First-principles data

Compound; Space group; System; Functional; Remark; Result
ordered KCl₀.₅Br₀.₅; No. 166; -; PBEsol; doubtful; direction-averaged hole mass mh (harmonic mean) 1.621 m0
Li2TaSbO6; R-3; -; LDA; -; direction-averaged hole mass mh (harmonic mean) 2.071 m0
ordered Sn₀.₂₅Si₀.₇₅O₂; No. 71; under biaxial strain of -3% in the (001) plane; PBE; -; "direction-averaged hole mass mh (harmonic mean) 1.415 m0; energy relative to the unstrained structure 41.40 meV atom⁻¹; mean biaxial stress (tension positive) -25.16 GPa"
WMoSSe₃; No. 156; uniaxially strained by +1% along [112̄0]; PBE+D3(BJ); -; "direction-averaged hole mass mh (harmonic mean) 0.808 m0; energy relative to the unstrained structure 1.116 meV atom⁻¹; stress along the uniaxial loading direction (positive for tension) 1.901 GPa"
Ga6P5As; R3; -; PBE; -; direction-averaged hole mass mh (harmonic mean) 0.211 m0
ordered AlP₀.₇₅As₀.₂₅; No. 160; shear strain of +4.5% between the [0001] and [112̄0] directions; r²SCAN; -; direction-averaged hole mass mh (harmonic mean) 0.357 m0
CaAl₂SnO₆; No. 155; pressure: 5 GPa; PBEsol; doubtful; direction-averaged hole mass mh (harmonic mean) 1.899 m0
Li₃AgAuBr₅; No. 44; -; vdW-DF2; -; direction-averaged hole mass mh (harmonic mean) 1.473 m0